At the SevenNet-l3i5 (machine-learned potential) level, Au4Ag3 (No. 139) shows a V/N of 18 Å³ per atom.